transition-state theory on optB88-vdW//r2SCAN+rVV10 (no better than guessing on published processes) gives the initial uptake of (benzene)(1,3-cyclohexadiene)ruthenium after the inhibitor bis(dimethylamino)dimethylsilane (100 Pa; a layer with a one-molecule gap in each cell wherever it stays) on bare TiN(100) versus amorphous SiO2 with 4.1 OH per nm² (precursor gas at 10 Pa) (remark: r2SCAN+rVV10 missed its lab check on sticking probabilities; first steps on ideal surfaces, not a film's selectivity; one patch of a glass that a learned potential made; the slab has a lower form; this approach missed its lab check on selectivity; uptake on SiO2 is rough; uptake on TiN(100) is rough) a log10 of the uptake rate ratio, TiN(100) versus SiO2, 150 °C of 16.0 and a log10 of the uptake rate ratio, TiN(100) versus SiO2, 250 °C of 14.4.